DFT results

N_O in low-density a-InGaZnO4 (5.24 g/cm³), mean over sites, Fermi level at the conduction band minimum, against ½N2 and ½O2
functional: DD-PBE0
remark: a learned potential made the glass; not checked against measurements, and a related check on crystals missed
E_form, charge state +1: 6.51 eV
E_form, charge state -1: 3.31 eV

α-cristobalite SiO2(101) with 4.9 single silanols per nm², etch step (*O)3Zr(OH) + HF(g) + H2O(g) → (*O)3ZrF + H2O(g) + H2O(g) (HF replacing OH, with H2O as the proton's relay; Zr in place of the reacting Si atom), 1.63 nm² cell
functional: HSE06-D3(BJ)//r2SCAN+rVV10 with a ωB97M-V cluster correction
remark: r2SCAN+rVV10 missed its lab check on barriers; a barrierless path may exist; a higher saddle may lie on the way; the saddle covers only a later part of the step; the saddle may be that of another motion
kinetic barrier from the starting point of the reaction pathway: 0.58 eV
transition state energy ETS referenced to the free reactants: -1.54 eV
overall energy barrier (largest increase from any state to a subsequent one, including desorption): 1.59 eV

β-Ga2O3, Ag on the Ga site (AgGa), on the Ga site with 6 O neighbours at a mean 2.00 Å, net spin 2 μB at charge 0 and 1 μB at charge -1
functional: r2SCAN + one-dimensional multiphonon theory with HSE06 coupling
remark: the host also self-traps holes; from an extrapolated curve; other routes probably dominate; such values missed their lab check badly, and real capture can be far faster
hole capture cross-section σp at 300 K via direct multiphonon emission, defect charge q = -1 before capture: 3.9e-16 cm²

gaseous triisopropoxoaluminium (Al(OiPr)3), Al atom (bonded to 3 O), isolated molecule
functional: PBEsol ΔSCF on r2SCAN+rVV10 geometries
remark: its lab check passed, but lacked some of these elements; its calibration, in a metal, may not carry over
Al 2p3/2 binding energy (referenced to the vacuum level, calibrated to one measured line): 79.72 eV